Simulation summary

Calculations on the reaction O-H* + Ru(EtCp)2 → O-Ru(EtCp)* + EtCpH (Ru(EtCp)2 = bis(ethylcyclopentadienyl)ruthenium) at a full inhibitor layer of trimethoxy(phenyl)silane (bound by SiPh(OMe)3 + H* → SiC8H11O2* + CH4O; 2.1 per nm²), less one molecule per cell, on amorphous SiO2 with 4.1×10¹⁴ OH/cm² (1.45 nm² surface unit cell, gas-phase pressure of 10 Pa) with transition-state theory on HSE06-D3(BJ)//r²SCAN+rVV10 (remark: not checked against measurements; one patch of a glass that a learned potential made; the reference layer relaxed to a lower form; the slab has a lower form; with estimated vibrations) yield an Arrhenius activation energy at 250 °C, relative to the adsorbed state of 2.09 eV, a log10(k/s⁻¹) from the adsorbed state at 250 °C of -7.3, a log10 of the backward rate constant (s⁻¹) at 250 °C of 7.3, an Ea for desorption of the gaseous product (Arrhenius, 250 °C) of 1.56 eV, a log10 k_des (k_des in s⁻¹) for the gaseous product at 250 °C of 0.9 and a log₁₀ of the forward reaction rate per surface site (s⁻¹) at 250 °C, back reaction ignored of -12.4.
With DD-PBE0 on HSE06 geometries, we obtain for the (V_In–N_O) defect complex in monoclinic InGaZnO4 (indium gallium zinc oxide) in P2/m, monoclinic (Ga and Zn ordered in rows, charge 0, spin 1, on the In site with 6 O at a mean 2.19 Å and the O site with 1 Ga and 3 In at a mean 2.15 Å, about C1 symmetry, nucleus: O with 1 N at 1.23 Å, part of the defect, 1.23 Å from the atom with the most spin) a ¹⁷O isotropic hyperfine coupling constant of -34.6 MHz, an A_dip(¹⁷O) (A∥ = A_iso + 2A_dip) of 39.6 MHz, an e²qQ/h for ¹⁷O of -5.53 MHz and a ∫(ρ↑ − ρ↓) dV over the atom's Voronoi cell of 0.856 electrons.
With LAK on r²SCAN geometries, we obtain for a-In–Ga–Zn–O with cation ratio In:Ga:Zn = 1:1:4 (defect-free) (remark: such values missed their lab check; a learned potential made the glass) a mean size of the quadrupole coupling C_Q of ⁶⁷Zn (highest of 4 quenched samples) of 21.8 MHz, a scatter (1σ) of the mean size of the quadrupole coupling C_Q of ⁶⁷Zn (over 4 quenched samples) of 1.4 MHz, a mean size of the quadrupole coupling C_Q of ⁷¹Ga (mean over 4 quenched samples) of 15.1 MHz, a mean size of the quadrupole coupling C_Q of ⁷¹Ga (lowest of 4 quenched samples) of 13.9 MHz, a mean size of the quadrupole coupling C_Q of ⁷¹Ga (highest of 4 quenched samples) of 15.6 MHz and a scatter (1σ) of the mean size of the quadrupole coupling C_Q of ⁷¹Ga (over 4 quenched samples) of 0.8 MHz.
Calculations on the band of the antisymmetric deformation of SiH3 bonded to Si (2 modes per cell) at the reacting site after the step Si2H6(g) → Si2H5* + H* (at an adatom and the nearest rest atom (bare Si and bare Si)) on clean Si(111)-2×2 with adatoms (cell area 1.5 nm²) with rev-vdW-DF2 (remark: not checked against measurements; the product may have lower forms) yield an infrared intensity per cell for polarization perpendicular to the surface of 39 km/mol.
Calculations on the reaction NHN* → NH* + N* on Ru(0001) with RPBE//rev-vdW-DF2 yield a forward activation barrier from the adsorbed reactant of 0.76 eV.
Calculations on the reaction Hf(NEtMe)4 → HfC12H32N4(H)* (in which the surface's O-H bond parts, with what it took from the surface in brackets; Hf(NEtMe)4 = tetrakis(ethylmethylamido)hafnium) at a full inhibitor layer of trimethoxy(propyl)silane (bound by Si(nPr)(OMe)3 + H* → SiC5H13O2* + CH4O; 2.5 per nm²), less one molecule per cell, on amorphous HfO2 with 6.7×10¹⁴ OH/cm² (1.19 nm² supercell) with rev-vdW-DF2//r²SCAN+rVV10 (remark: not checked against measurements; one patch of a glass that a learned potential made) yield a transition-state energy relative to the separated reactants of -0.30 eV, an ETS(inhibited) − ETS(uninhibited), each at its best site of 0.93 eV and an adsorbed-product state energy with respect to the isolated reactants of -0.54 eV.
With r²SCAN ΔSCF on r²SCAN+rVV10 geometries, we obtain for a surface Mo atom (bonded to 10 Mo, and to N and Si of the adsorbate; 0.1 Å above the adsorbate-free surface's top heavy atom) beside intact adsorbed SiH3(NiPr2) on clean (110) surface of molybdenum (at a coverage of 0.89/nm²) (remark: its lab check passed, but had no case like this; at best metastable, as a reacted form is lower) an EB(Mo 3d5/2) (EF = 0, calibrated to one experimental line) of 227.84 eV, a XPS chemical shift of Mo 3d5/2 from the substrate component of -0.05 eV, an initial-state contribution to the Mo 3d5/2 core-level shift relative to the substrate peak of 0.09 eV and a final-state term of ΔEB(Mo 3d5/2) relative to the substrate peak of -0.14 eV.
With ωB97M-V//r²SCAN+rVV10, we obtain for the reaction O-H* + O-ZrCl3* → (O)2ZrCl2* + HCl (later ligand exchange; following O-H* + ZrCl4 → O-ZrCl3* + HCl; the grafted Zr is bonded to one O and two OH of the surface) on hydroxylated α-Al2O3(0001), with 15.3 bridging OH per nm² (1.37 nm² cell) (remark: not checked against measurements) an energy change of reaction to the separated products at the most favorable site identified of 1.74 eV.
Calculations on the reaction Rh(Me-amd)(CO)2(g) + 3 SiH2Cl2(g) → RhSi(s) + 2 SiHCl3(g) + CH3NCCH2(g) + HCN(g) + 2 CO(g) + 7/2 H2(g) (Me-amd: N,N'-dimethylacetamidinate) with ωB97M(2) with measured sublimation enthalpies and rev-vdW-DF2's formation energy of the solid (remark: the same calculation in ωB97M-V missed its lab check) yield a ΔHr at 298 K of 1.75 eV.
With PBE0-D3(BJ) on r²SCAN+rVV10 geometries, we obtain for one CO2 molecule in borophosphosilicate glass with three B and two P to 14 Si (modelled as Si28B6P4O75) (at one cell's lowest site, centred 2.8 Å from the nearest atom of the undisturbed glass, closest contact C to O 2.82 Å) (remark: not checked against measurements; the glass is a bond-switching model) a ΔE_sol (free gas → dissolved state, negative if exothermic) of -0.39 eV.
With ωB97X-D3(BJ), we obtain for gaseous Mo(NtBu)2Cl2 (name: bis(tert-butylimido)dichloromolybdenum) a distance from central Mo to ligand N of 1.703 Å, a distance from central Mo to ligand Cl of 2.288 Å, a θ_Cl-Mo-Cl of 119 degrees, a Cl–Mo–N angle of 107 degrees and a θ_N-Mo-N of 110 degrees.
Calculations on an In atom (bonded to 5 O; 2.94 Å from the defect) at interstitial H (charge +1; as a hydroxyl; nearest metals In at 2.6 Å, In at 2.7 Å, In at 2.8 Å, In at 2.9 Å and In at 3.1 Å) in amorphous In2O3 with r²SCAN (remark: not checked against measurements; a learned potential made the glass; without the cell's charged background, about 0.2 eV higher per unit of positive charge; with the core hole its sign may differ) yield an initial-state In 1s core-level shift (CLS) from the mean In binding energy in the defect-free film of 0.09 eV and an In 1s binding energy shift in the initial-state approximation, relative to the same atom without the defect of 0.13 eV.